Computed values

crystal  case  method  remark  In 3d core-level binding energy shift relative to the In average in the defect-free film [eV]
non-crystalline In-Zn oxide of metal composition In:Zn = 2:1  In atom (with a share of the trapped electrons; neighbours O at 2.08, 2.26, 2.26, 2.35 and 2.49 Å; nearest metal In at 3.02 Å; 2.81 Å from the defect) at interstitial H (charge -1; as a hydroxyl; nearest metals In at 2.6 Å, In at 2.8 Å, In at 2.8 Å, In at 2.8 Å and In at 3.2 Å)  HSE06 ΔSCF on r2SCAN geometries  not checked against measurements; a learned potential made the glass; it may ionize in a larger cell; metals trap two of the electrons, and in HSE06 such forms are almost never as stable as charge +1; includes a lasting rearrangement of the glass; without the cell's charged background, about 0.2 eV higher per unit of positive charge  -0.44
amorphous indium gallium zinc oxide with an atomic ratio of In:Ga:Zn = 3:2:1  In atom (neighbours O at 2.11, 2.20, 2.21, 2.25 and 2.40 Å; H at 1.85 Å; nearest metal Ga at 3.16 Å; 1.85 Å from the defect) at interstitial H (charge -1; as H on metal; nearest metals In at 1.8 Å, In at 1.9 Å, In at 2.7 Å, In at 3.0 Å and Zn at 3.2 Å)  HSE06 ΔSCF on r2SCAN geometries  not checked against measurements; a learned potential made the glass; usually not the lowest form at this charge; without the cell's charged background, about 0.2 eV higher per unit of positive charge  -0.17